Calculated properties

Formula & System & Functional & Remark & Result \\
\hline
TiO₂/GeO₂ superlattice (rutile phase, (001) stacking) & 3 and 3 cation planes in turn, stress-free, space group Amm2 & r²SCAN+rVV10 & not checked against measurements & average bond length dav of Ti 1.941 Å; minimum bond length around Ti 1.882 Å; effective coordination number (ECN) of titanium 5.9; largest deviation of Ti from its ideal lattice site 0.15 Å; average bond length dav of Ge 1.900 Å; minimum bond length around Ge 1.885 Å \\
reaction TaCp(CO)4(g) + 3 Al(CH3)3(g) → Al3Ta(s) + CpH(g) + 5/2 C2H4(g) + 4 CO(g) + 4 CH4(g) & - & ωB97M-V with measured sublimation enthalpies and rev-vdW-DF2's formation energy of the solid & this method missed its lab check & ΔH_298K for the reaction 1.27 eV \\